Q: What does r²SCAN give for In3NbRh4 (I4/mmm)?
A: The states at the Fermi level per eV per atom of its element (Nb 4d) is 0.34, the states at the Fermi level per eV per atom of its element (Rh 4d) is 0.24, the states at the Fermi level per eV per atom of its element (In 5s) is 0.011 and the states at the Fermi level per eV per atom of its element (In 5p) is 0.090.

Q: What does r²SCAN give for MgPd2Y (Fm-3m)?
A: The states at the Fermi level per eV per atom of its element (Y 4d) is 0.82 and the states at the Fermi level per eV per atom of its element (Pd 4d) is 0.17.

Q: What does r²SCAN give for B2Nb5P (I4/mcm)?
A: The states at the Fermi level per eV per atom of its element (Nb 4d) is 0.30, the states at the Fermi level per eV per atom of its element (B 2p) is 0.043 and the states at the Fermi level per eV per atom of its element (P 3p) is 0.021.

Task: estimate the r²SCAN result for Au2Ba6Mg (Immm).
Answer: states at the Fermi level per eV per atom of its element (Ba 5d) 0.80 and states at the Fermi level per eV per atom of its element (Au 5d) 0.029

Task: estimate the r²SCAN result for AgPt9Sn2 (P4/mmm).
Answer: states at the Fermi level per eV per atom of its element (Pt 5d) 0.88, states at the Fermi level per eV per atom of its element (Ag 4d) 0.20, states at the Fermi level per eV per atom of its element (Sn 5s) 0.14 and states at the Fermi level per eV per atom of its element (Sn 5p) 0.15

Task: estimate the r²SCAN result for Sc8AgGa2 (C2/m).
Answer: states at the Fermi level per eV per atom of its element (Sc 3d) 0.72, states at the Fermi level per eV per atom of its element (Ag 4d) 0.068, states at the Fermi level per eV per atom of its element (Ga 4s) 0.009 and states at the Fermi level per eV per atom of its element (Ga 4p) 0.13

Q: What does r²SCAN give for FeIr3Zr2 (R-3m)?
A: The states at the Fermi level per eV per atom of its element (Zr 4d) is 0.73, the states at the Fermi level per eV per atom of its element (Fe 3d) is 0.58 and the states at the Fermi level per eV per atom of its element (Ir 5d) is 0.50.

Task: estimate the r²SCAN result for AgSr (Cmcm).
Answer: states at the Fermi level per eV per atom of its element (Sr 4d) 0.73 and states at the Fermi level per eV per atom of its element (Ag 4d) 0.028

Task: estimate the r²SCAN result for As5PY6 (C2/m).
Answer: states at the Fermi level per eV per atom of its element (Y 4d) 0.080, states at the Fermi level per eV per atom of its element (As 4s) 0.00, states at the Fermi level per eV per atom of its element (As 4p) 0.071 and states at the Fermi level per eV per atom of its element (P 3p) 0.059

Task: estimate the r²SCAN result for IrMg2Sn (P63/mmc).
Answer: states at the Fermi level per eV per atom of its element (Ir 5d) 0.44, states at the Fermi level per eV per atom of its element (Sn 5s) 0.036 and states at the Fermi level per eV per atom of its element (Sn 5p) 0.52

Task: estimate the r²SCAN result for Ag5AuZn4 (C2/m).
Answer: states at the Fermi level per eV per atom of its element (Ag 4d) 0.033, states at the Fermi level per eV per atom of its element (Au 5d) 0.062 and states at the Fermi level per eV per atom of its element (Zn 3d) 0.005

Task: estimate the r²SCAN result for EuP2Rh2 (I4/mmm).
Answer: states at the Fermi level per eV per atom of its element (Eu 5d) 0.35, states at the Fermi level per eV per atom of its element (Eu 4f) 0.95, states at the Fermi level per eV per atom of its element (Rh 4d) 0.93 and states at the Fermi level per eV per atom of its element (P 3p) 0.28

Task: estimate the r²SCAN result for Mo2Si3Ta2W (Ibam).
Answer: states at the Fermi level per eV per atom of its element (Ta 5d) 0.54, states at the Fermi level per eV per atom of its element (W 5d) 0.48, states at the Fermi level per eV per atom of its element (Mo 4d) 0.67 and states at the Fermi level per eV per atom of its element (Si 3p) 0.088

Task: estimate the r²SCAN result for Sc5Cu2Bi (I4/mcm).
Answer: states at the Fermi level per eV per atom of its element (Sc 3d) 1.24, states at the Fermi level per eV per atom of its element (Cu 3d) 0.10, states at the Fermi level per eV per atom of its element (Bi 6s) 0.007 and states at the Fermi level per eV per atom of its element (Bi 6p) 0.16

Q: What does r²SCAN give for Ag3Au2Pd (P6/mmm)?
A: The states at the Fermi level per eV per atom of its element (Pd 4d) is 0.36, the states at the Fermi level per eV per atom of its element (Ag 4d) is 0.043 and the states at the Fermi level per eV per atom of its element (Au 5d) is 0.078.

Q: What does r²SCAN give for Ce5P12Ru19 (P-62m)?
A: The states at the Fermi level per eV per atom of its element (Ce 5d) is 0.42, the states at the Fermi level per eV per atom of its element (Ce 4f) is 1.25, the states at the Fermi level per eV per atom of its element (Ru 4d) is 0.44 and the states at the Fermi level per eV per atom of its element (P 3p) is 0.15.